Computed values

We ran PBEsol on HSE06 geometries on carbon on the oxygen site (CO) in bixbyite In2O3 (Ia-3, No. 206) (charge +3, spin 1/2, about C1 symmetry, nucleus: In with 5 O at 2.11 to 2.18 Å, 3.32 Å from the atom with the most spin) (remark: this charge is never the stable one; the isotropic part lacks core polarization) and found that its A_iso(¹¹⁵In) is 807 MHz and its axial component of the ¹¹⁵In hyperfine tensor, (A∥ − a_iso)/2 is 20.9 MHz.